Calculated properties

## Cd2HgS2Se in Imm2, #44, (010)-oriented surface, d_slab = 8.4 Å
HSEsol results
remark: doubtful: it includes the strain energy of another functional's geometry
surface formation energy: 0.34 J m⁻²

## LiH3O2 in C2/m
rev-vdW-DF2 results
electron effective mass: 0.56 m_e

## Be8HfZr3 in Fmmm
PET-OMAD-S (machine-learned potential) results
polycrystalline transverse sound velocity: 3.673 km s⁻¹
Debye temperature from elastic wave velocities: 511.3 K

## IrCo2Pt in P4/nmm, #129, substitutional copper on the platinum site, sublattice concentration 1/8
PBEsol results
density of states N(E) averaged over approximately E_F ± 0.4 eV: 1.410 states/eV per atom
spin polarization around the Fermi energy: -12.34 %
total magnetic moment per cell: 25.69 μ_B
largest atomic spin magnetic moment: 1.711 μ_B

## Sc8Ge3BiTe4 in R-3m, neutral Ge-on-Te antisite (site 2 of 2), 32-atom cell
r2SCAN results
density of states N(E) averaged over approximately E_F ± 0.4 eV: 0.203 states/eV per atom

## Sb4SeTe5 in Imm2
SG4 results
density of states N(E) averaged over approximately E_F ± 0.2 eV: 0.635 states/eV per atom

## Sr2Pt2Sn in P-1, #2, substitutional calcium on the strontium site, sublattice concentration 1/12
HSE06 results
density of states N(E) averaged over approximately E_F ± 0.4 eV: 0.388 states/eV per atom

## Ta3Ru3GeSi2 in P-62m, #189
N12 results
volume per atom: 14.7 Å³ per atom